Simulation summary

r²SCAN on HSE06 geometries gives Sc incorporated on the Si sublattice adjacent to Sc incorporated on the Si sublattice in 4H-silicon carbide (4H polytype, charge -1, spin 1/2, on the quasi-cubic site of Si and the quasi-cubic site of Si, about C1 symmetry, nucleus: C with 2 Si at 1.81 to 1.82 Å and 2 Sc at 2.09 to 2.12 Å, with the most spin) an integrated spin magnetization in the atom's Voronoi volume of 0.542 electrons.

HSE06 hybrid DFT predicts that Ag incorporated on the Zn sublattice adjacent to Si incorporated on the Zn sublattice in zinc oxide (ZnO) (charge +2, spin 1/2, about C1 symmetry, nucleus: Zn with 4 O at 1.96 to 1.98 Å, 3.1 Å from the atom with the most spin) has an integrated spin magnetization in the atom's Voronoi volume of 0.008 electrons, a PAW-sphere s spin population of the atom of -0.002 electrons and a d-orbital spin population in the atom's PAW sphere of 0.009 electrons.

PBEsol on HSE06 geometries gives C incorporated on the O sublattice adjacent to Mg incorporated on the Zr sublattice in baddeleyite (zirconia) (charge 0, spin 1, on the O site with 3 Zr at a mean 2.09 Å, about C1 symmetry, nucleus: Mg with 6 O at 2.00 to 2.34 Å and 1 C at 2.40 Å, part of the defect, 2.4 Å from the atom with the most spin) an integrated spin magnetization in the atom's Voronoi volume of 0.024 electrons.

HSE06 hybrid DFT predicts that W on In's site next to a vacancy of In in InGaZnO4 (P2/m) (Ga and Zn ordered in rows, charge -1, spin 1/2, on the In site with 6 O at a mean 2.19 Å and the In site with 6 O at a mean 2.19 Å, about C1 symmetry, nucleus: W with 6 O at 1.81 to 2.16 Å, part of the defect and with the most spin) (remark: sensitive to the k-mesh) has an integrated spin magnetization in the atom's Voronoi volume of 0.766 electrons, a PAW-sphere s spin population of the atom of 0.056 electrons, an integrated p spin density inside the atomic PAW sphere of 0.002 electrons, a d-orbital spin population in the atom's PAW sphere of 0.745 electrons and a f component of the site's PAW-sphere spin magnetisation of 0.001 electrons.

PBEsol on HSE06 geometries predicts that Cd incorporated on the Si sublattice in zinc-blende Si0.5Ge0.5 (an ordered alloy, charge -1, spin 1/2, about Cs symmetry, nucleus: Si with 4 Ge at 2.38 to 2.41 Å, 6.24 Å from the atom with the most spin) (remark: sensitive to the k-mesh) has an integrated spin magnetization in the atom's Voronoi volume of 0.019 electrons.

r²SCAN on HSE06 geometries predicts that a substitutional Zn impurity adjacent to Co at an interstitial site in silicon (Si) (charge -1, spin 1, about C3v symmetry, nucleus: Si with 4 Si at 2.35 to 2.36 Å, 4.53 Å from the atom with the most spin, mean of 3 alike) has an integrated spin magnetization in the atom's Voronoi volume of 0.005 electrons.

DD-PBE0 on HSE06 geometries gives Sn incorporated on the Hf sublattice adjacent to N at an interstitial site in monoclinic hafnium oxide (charge 0, spin 1/2, about C1 symmetry, nucleus: Hf with 6 O at 2.03 to 2.23 Å and 1 N at 2.41 Å, 2.41 Å from the atom with the most spin) an integrated spin magnetization in the atom's Voronoi volume of 0.026 electrons.

PBEsol on HSE06 geometries predicts that Al incorporated on the Si sublattice adjacent to Mg incorporated on the Si sublattice in β-silicon nitride (charge 0, spin 1/2, about C1 symmetry, nucleus: Si with 4 N at 1.72 to 1.74 Å, 1.73 Å from the atom with the most spin, mean of 2 alike) has an integrated spin magnetization in the atom's Voronoi volume of 0.001 electrons.